Calculated properties

[LAK] C15 MgCu2, r2SCAN structure: vF (Fermi-surface average) = 9.65 ×10⁵ m/s
[r²SCAN ΔSCF on HSE06 geometries] HfO2/SiO2 gate stack on Si(110), Hf atom (bonded to 6 O at 2.01 to 2.20 Å; 5.0 Å into the amorphous HfO2 from the SiO2/HfO2 interface nearest the channel's upper face) in a stack (remark: atoms' shifts narrowly missed their lab check; one small model of the interface; a final state kept from drawing electrons into an empty level; the frozen core made Hf's shifts 21% too large in test molecules): core-level shift (CLS) of Hf 4f from its mean binding energy at interior sites of the amorphous HfO2 = 0.16 eV